First-principles data

[DFT-HSE06] Ni2PtZn3Zr3(10-10) (space group P-62m), 18.0 Å film (remark: doubtful: it includes the strain energy of another functional's geometry): specific surface energy = 2.12 J/m2